Formula; Theory; r_min(Hf–Hf) [Å]; Minimum Hf–O interatomic distance [Å]; r_min(O–O) [Å]
the (111) twin boundary in monoclinic HfO2; r2SCAN meta-GGA; 3.25; 1.97; 2.42